Simulation summary

r2SCAN meta-GGA predicts that Rb$_3$PbNp$_2$O$_9$ in P-3m1, trigonal has a m$_e$* in the ab plane of 7.8 m_e.
r²SCAN+rVV10 predicts that stannite Ag$_2$CdSnS$_4$ has a m$_e$* in the ab plane of 0.13 m_e and an electron mass parallel to the c-axis of 0.16 m_e.
r²SCAN+rVV10 gives C$_6$H$_6$NO$_6$PZn in P2$_1$/m, monoclinic an electron effective mass m$_e$* at 5° to [101] of 9.1 m_e and an electron effective mass along the b axis of 9.9 m_e.
r2SCAN meta-GGA predicts that Ta$_2$Pt$_3$Se$_8$ in Pbam, orthorhombic has an effective electron mass in the a direction of 0.32 m_e, an electron effective mass along the b axis of 0.90 m_e and an electron mass parallel to the c-axis of 1.1 m_e.
r²SCAN+U predicts that NiAlCrO4 in P4122 has a m$_e$* in the ab plane of 2.0 m_e and an electron mass parallel to the c-axis of 1.8 m_e.
r²SCAN+rVV10 gives Tl3NdPm2Te6 in C2/m an effective electron mass in the a direction of 0.40 m_e, an electron effective mass along the b axis of 0.40 m_e and an effective mass of electrons along the ab-plane normal of 3.6 m_e.
r²SCAN+rVV10 predicts that Cs$_6$NiSi$_2$S$_8$ in P-1, triclinic has an electron effective mass m$_e$* at 4° to [1−10] of 1.1 m_e, an electron effective mass along a direction 12° from [001] of 3.3 m_e and an electron effective mass m$_e$* at 14° to [110] of 37 m_e.
r²SCAN+rVV10 predicts that Sr$_3$PbBr$_6$Cl$_2$ in C2/m, monoclinic has an electron effective mass along the b axis of 0.49 m_e, a m$_e$* at 5° from a of 1.2 m_e and a m$_e$* at 5° from the ab-plane normal of 3.8 m_e.
r2SCAN meta-GGA gives CaAl$_2$S$_4$ in Fddd, orthorhombic an effective electron mass in the a direction of 0.49 m_e, an electron effective mass along the b axis of 0.74 m_e and an electron mass parallel to the c-axis of 1.5 m_e.
r²SCAN+rVV10 gives Ca$_3$In$_2$Br$_8$ in C2/m, monoclinic a m$_e$* at 30° from the ab-plane normal of 0.54 m_e, an electron effective mass along the b axis of 0.65 m_e and an electron effective mass m$_e$* at 9° to [10−1] of 1.4 m_e.
r2SCAN meta-GGA gives Gd$_2$Zr$_2$O$_7$ in C2/m, monoclinic an effective mass of electrons along the ab-plane normal of 0.57 m_e, an electron effective mass along the b axis of 0.60 m_e and an effective electron mass in the a direction of 0.65 m_e.
r²SCAN+U predicts that Ba$_2$GaMoO$_6$ in I4/mmm, tetragonal has a m$_e$* in the ab plane of 2.3 m_e and an electron mass parallel to the c-axis of 1.3 m_e.
r²SCAN+rVV10 predicts that sanguite (KCuCl3) in P21/c has a m$_e$* at 8° from the ab-plane normal of 2.5 m_e and an electron effective mass along the b axis of 37 m_e.
r2SCAN meta-GGA predicts that α-MnTe in P6$_3$/mmc, hexagonal has a m$_e$* in the ab plane of 0.60 m_e and an electron mass parallel to the c-axis of 2.4 m_e.
r2SCAN meta-GGA predicts that CuInHfTe$_2$S in Cmcm, orthorhombic has an effective electron mass in the a direction of 0.12 m_e, an electron mass parallel to the c-axis of 0.68 m_e and an electron effective mass along the b axis of 0.70 m_e.
r²SCAN+rVV10 gives Ag$_3$BiTe$_3$ in R-3, rhombohedral a m$_e$* in the ab plane of 0.23 m_e and an electron mass parallel to the c-axis of 0.31 m_e.